{"formula": "GeZrO4", "sg": "P2_1/m, No. 11", "case": "uniaxial strain ε = -1% along [010]", "xc": "SevenNet-l3i5 (machine-learned potential)", "energy relative to the unstrained structure [meV per atom]": 0.601, "stress along the uniaxial loading direction (positive for tension) [GPa]": -1.618}
{"formula": "PtPdAuCd", "sg": "P2/m, No. 10", "case": "+3% (001) biaxial strain, out-of-plane dimension fixed", "xc": "PET-OMat-S (machine-learned potential)", "energy relative to the unstrained structure [meV per atom]": 27.54, "avg. in-plane stress (+ = tension) [GPa]": 7.895}
{"formula": "SnOS", "sg": "P2_13, No. 198", "case": "uniaxial strain ε = +2% along [110]", "xc": "DFT (LDA)", "energy relative to the unstrained structure [meV per atom]": 0.915, "stress along the uniaxial loading direction (positive for tension) [GPa]": 0.952}
{"formula": "BaSb2O6", "sg": "P-31m", "case": "+2.4% biaxial strain in the (0001) plane, other dimensions held", "xc": "CHGNet 0.3.0 (machine-learned potential)", "energy relative to the unstrained structure [meV per atom]": 12.32, "avg. in-plane stress (+ = tension) [GPa]": 4.966}
{"formula": "ZB gallium arsenide", "case": "(110) in-plane biaxial strain of -0.75%", "xc": "PBEsol+D3(BJ)", "energy relative to the unstrained structure [meV per atom]": 1.430, "avg. in-plane stress (+ = tension) [GPa]": -1.107}
{"formula": "ferroelectric lithium tantalate", "case": "uniaxial strain ε = +1.5% along [11-20]", "xc": "DFT-PBEsol", "energy relative to the unstrained structure [meV per atom]": 1.498, "stress along the uniaxial loading direction (positive for tension) [GPa]": 3.068}
{"formula": "α-Si3N4", "sg": "P31c", "case": "-0.8% biaxial strain in the (10-10) plane", "xc": "DFT-PBE", "energy relative to the unstrained structure [meV per atom]": 2.054, "avg. in-plane stress (+ = tension) [GPa]": -3.723}
{"formula": "ScCu3In2O6", "sg": "C2/m, No. 12", "case": "uniaxial strain ε = +1% along [010]", "xc": "DFT-PBEsol", "energy relative to the unstrained structure [meV per atom]": 0.515, "stress along the uniaxial loading direction (positive for tension) [GPa]": 1.402}
{"formula": "Li2TaNbO6", "sg": "R3, No. 146", "case": "(0001) in-plane biaxial strain of +0.75%", "xc": "SevenNet-l3i5 (machine-learned potential)", "energy relative to the unstrained structure [meV per atom]": 1.188, "avg. in-plane stress (+ = tension) [GPa]": 2.164}
{"formula": "NbTaAl6", "sg": "C2/m", "case": "+1% biaxial strain in the (001) plane", "xc": "PET-OMat-S (machine-learned potential)", "energy relative to the unstrained structure [meV per atom]": 2.556, "avg. in-plane stress (+ = tension) [GPa]": 2.481}
{"formula": "Tl6NbAsSe8", "sg": "P-43m, No. 215", "case": "-3% (001) biaxial strain, out-of-plane dimension fixed", "xc": "PET-OMAD-S (machine-learned potential)", "energy relative to the unstrained structure [meV per atom]": 8.715, "avg. in-plane stress (+ = tension) [GPa]": -1.802}
{"formula": "IrRuCl6", "case": "ultrathin sheet, ε = +2% along the shortest lattice translation, zero transverse strain", "xc": "SevenNet-0 (machine-learned potential)", "energy relative to the unstrained structure [meV per atom]": 1.141, "2D uniaxial stress σ (positive in tension) [N/m]": 0.434}
{"formula": "CdHgO2", "sg": "P4/mmm, No. 123", "case": "uniaxial strain ε = +1.5% along [100]", "xc": "SevenNet-l3i5 (machine-learned potential)", "energy relative to the unstrained structure [meV per atom]": 0.843, "stress along the uniaxial loading direction (positive for tension) [GPa]": 1.246}
{"formula": "c-boron phosphide", "case": "uniaxial strain ε = +3% along [111]", "xc": "DFT-PBE", "energy relative to the unstrained structure [meV per atom]": 12.60, "stress along the uniaxial loading direction (positive for tension) [GPa]": 11.19}
{"formula": "Lu4AlNbO10", "sg": "Cc", "case": "-3.6% biaxial strain in the (100) plane", "xc": "DFT-PBE", "energy relative to the unstrained structure [meV per atom]": 10.85, "avg. in-plane stress (+ = tension) [GPa]": -0.476}
{"formula": "Al2TeSe", "sg": "R3m", "case": "+2.25% shear strain between [11-20] and [0001]", "xc": "PBE+D3(BJ)", "energy relative to the unstrained structure [meV per atom]": 0.404, "shear stress [GPa]": 0.210}
{"formula": "Ta5WC6", "sg": "Cmmm, No. 65", "case": "uniaxial strain ε = -0.5% along [001]", "xc": "DFT-PBE", "remark": "doubtful", "energy relative to the unstrained structure [meV per atom]": 0.772}
{"formula": "Cd7S6Se", "sg": "R3m, No. 160", "case": "(0001) in-plane biaxial strain of -1.5%", "xc": "PET-OMAD-S (machine-learned potential)", "energy relative to the unstrained structure [meV per atom]": 3.395, "avg. in-plane stress (+ = tension) [GPa]": -1.439}
{"formula": "In6P5Sb", "sg": "Cm, No. 8", "case": "uniaxial strain ε = +1% along [100]", "xc": "DFT-PBEsol", "energy relative to the unstrained structure [meV per atom]": 0.472, "stress along the uniaxial loading direction (positive for tension) [GPa]": 0.570}
{"formula": "indium (In)", "sg": "I-43d, No. 220", "case": "(001) in-plane biaxial strain of -2%", "xc": "DFT-PBEsol", "remark": "doubtful", "energy relative to the unstrained structure [meV per atom]": 3.345}
{"formula": "ZrTi3O8", "sg": "P-4m2", "case": "+2.4% biaxial strain in the (001) plane, other dimensions held", "xc": "rigid-ion Morse (force field)", "energy relative to the unstrained structure [meV per atom]": 19.41, "avg. in-plane stress (+ = tension) [GPa]": 9.899}
{"formula": "Mo2S3Se", "sg": "Pmn21", "case": "-3% biaxial strain in the (010) plane", "xc": "GFN1-xTB (tight binding)", "remark": "doubtful: it relaxed to a cell whose proportions differ from the given one's by over 8%", "energy relative to the unstrained structure [meV per atom]": 19.64, "avg. in-plane stress (+ = tension) [GPa]": -5.957}
{"formula": "Ti2CN", "sg": "R-3m, No. 166", "case": "shear strain of +2.25% between the [0001] and [11-20] directions", "xc": "PET-OMat-S (machine-learned potential)", "energy relative to the unstrained structure [meV per atom]": 2.831, "shear stress [GPa]": 4.088}
{"formula": "Mg4SiGe", "sg": "R-3m, No. 166", "case": "+1.6% (0001) biaxial strain, out-of-plane dimension fixed", "xc": "PET-MAD-S 1.6 (machine-learned potential)", "energy relative to the unstrained structure [meV per atom]": 4.761, "avg. in-plane stress (+ = tension) [GPa]": 2.130}
{"formula": "Ba2SrTi3O9", "sg": "Cmmm", "case": "-1.2% uniaxial strain along [100]", "xc": "DFT-PBEsol", "energy relative to the unstrained structure [meV per atom]": 1.748, "stress along the uniaxial loading direction (positive for tension) [GPa]": -3.582}
{"formula": "OsFeSb3As", "sg": "Pm", "case": "-3% uniaxial strain along [010]", "xc": "SevenNet-l3i5 (machine-learned potential)", "energy relative to the unstrained structure [meV per atom]": 5.217, "stress along the uniaxial loading direction (positive for tension) [GPa]": -3.073}
{"formula": "PtSi5C5Sn", "sg": "P3m1, No. 156", "case": "uniaxial strain ε = +1.6% along [1-100]", "xc": "PET-OMat-S (machine-learned potential)", "energy relative to the unstrained structure [meV per atom]": 2.779, "stress along the uniaxial loading direction (positive for tension) [GPa]": 4.444}
{"formula": "CdZnSnGeO6", "sg": "R3", "case": "+1.8% shear strain between [0001] and [1-100]", "xc": "DFT-PBEsol", "energy relative to the unstrained structure [meV per atom]": 0.305, "shear stress [GPa]": 0.471}
{"formula": "W2MoO9", "sg": "Cmmm", "case": "-0.8% uniaxial strain along [001]", "xc": "PET-MAD-S 1.6 (machine-learned potential)", "energy relative to the unstrained structure [meV per atom]": 1.624, "stress along the uniaxial loading direction (positive for tension) [GPa]": -4.374}
{"formula": "Na2TiWO6", "sg": "R3, No. 146", "case": "uniaxial strain ε = -1.5% along [11-20]", "xc": "DFT-PBE", "energy relative to the unstrained structure [meV per atom]": 1.190, "stress along the uniaxial loading direction (positive for tension) [GPa]": -2.225}
{"formula": "CsBiO3", "sg": "Pm-3m, No. 221", "case": "uniaxial strain ε = -0.8% along [001]", "xc": "DFT-PBEsol", "energy relative to the unstrained structure [meV per atom]": 0.658, "stress along the uniaxial loading direction (positive for tension) [GPa]": -1.496}
{"formula": "GeSiO4", "sg": "P321, No. 150", "case": "(0001) in-plane biaxial strain of -1%", "xc": "DFT-r2SCAN", "energy relative to the unstrained structure [meV per atom]": 1.099, "avg. in-plane stress (+ = tension) [GPa]": -0.685}